First-principles data

When the reaction Ru(cod)(CO)3(g) + 1/9 (CH3)3CNH2(g) → Ru(s) + 59/18 CH3CCH(g) + 3/2 CO2(g) + 1/9 HCN(g) (cod: 1,5-cyclooctadiene) is calculated with ωB97M-V with measured sublimation enthalpies (remark: this method missed its lab check), the ΔH(298 K) of reaction is 4.02 eV.
When the reaction Mo(N(CH3)2)4(g) + 3 Zn(C2H5)2(g) → Mo(s) + 3 Zn(g) + HN(CH3)2(g) + 15/2 C2H4(g) + 3 HCN(g) + 7 H2(g) is calculated with ωB97M-V with measured sublimation enthalpies (remark: this method missed its lab check), the ΔH(298 K) of reaction is 9.68 eV.